formula	symmetry	method	lowest zone-centre optic mode frequency (negative when imaginary) [cm-1]
PbSe₈SrW₂	I4̄	PET-MAD-S 1.6 (machine-learned potential)	20.15